We ran r2SCAN meta-GGA on the (110) surface of Sc5Bi4Se [I4/mmm] (11.7 Å film) and found that its work function is 3.9 eV.

When hR24-tungsten triboride (10-10) (6.0 Å film) is calculated with HSE06 hybrid DFT, the work function is 5.4 eV.

When the (101) surface of Ti3Pd2 [P4/mmm] (8.4 Å film) is calculated with r2SCAN meta-GGA (remark: doubtful), the work function is 4.0 eV.

We ran HSE06 hybrid DFT on the (100) surface of CaPtAl [P4/nmm] (10.5 Å film) and found that its work function is 3.5 eV.

When zircon-type ytterbium orthovanadate (100) (10.5 Å film) is calculated with DFT-LDA (remark: doubtful), the work function is 7.4 eV.

We ran HSE03 on FePtNi (001) [C2] (10.6 Å film) (remark: doubtful: the run may have ended in a false, metastable or unconverged electronic or spin state) and found that its work function is 4.7 eV.

When Pd3Se2 (100) [Cmcm] (7.1 Å film) is calculated with GGA-PBEsol, the work function is 4.9 eV.

When the (110) surface of Pt3Au [Pmmm] (11.4 Å film) is calculated with TASK, the work function is 5.4 eV.

We ran HSEsol on the (10-10) surface of Hf2AlN MAX phase [P63/mmc] (13.7 Å film) and found that its work function is 3.9 eV.

When Ni8Sb (001) [I4/mmm] (5.4 Å film) is calculated with r2SCAN meta-GGA, the work function is 4.8 eV.

We ran GGA-PBEsol on a (11-20) film of Ba2AuCu (about 9 Å thick, with Pt for the outermost Au) and found that its work function is 2.6 eV.

When Pt4Cu (10-11) [R-3m] (9.4 Å film) is calculated with GGA-PBEsol, the work function is 5.5 eV.

In the lab, Te (A8, P3121) shows a work function of 4.73 eV (thermionic). We ran MVS on tellurium (110) [Pm-3m] (11.1 Å film) and found that its work function is 4.9 eV.

We ran r2SCAN meta-GGA on Ti3Pd3Ge2Si (10-10) [P-62m] (11.3 Å film) and found that its work function is 3.7 eV.

We ran HSE06 hybrid DFT on the (001) surface of Ti3VO8 [Immm] (9.7 Å film) and found that its work function is 5.8 eV.

When a (10-10)-oriented film of Pt3GeBi5 (about 11 Å thick (on the ordered crystal's own axes), with As for the outermost Bi) is calculated with GGA-PBEsol, the work function is 4.7 eV.

We ran r2SCAN meta-GGA on Pt2Pd2Ni5 (100) [C2/m] (20.8 Å film) and found that its work function is 4.7 eV.

We ran r2SCAN meta-GGA on Sc2RuCo (110) [P4/mmm] (8.8 Å film) and found that its work function is 4.0 eV.

When CaHgSn (10-10) [P6_3mc] (16.6 Å film) is calculated with BEEF-vdW, the work function is 4.3 eV.

We ran DFT-LDA on the (110) surface of YRhPdIn [F-43m] (9.4 Å film) and found that its work function is 3.6 eV.

When HfTa2N (100) [P4/nmm] (6.5 Å film) is calculated with r2SCAN meta-GGA, the work function is 3.8 eV.

When Rh4CoNi4 (110) [I4/mmm] (10.8 Å film) is calculated with DFT-LDA, the work function is 5.4 eV.

We ran r2SCAN+D3(BJ) on L21 TiCu2Al (110) (6.3 Å film) and found that its work function is 4.6 eV.

When FeAsSe (010) [P2_1/c] (8.7 Å film) is calculated with GGA-PBEsol, the work function is 4.7 eV.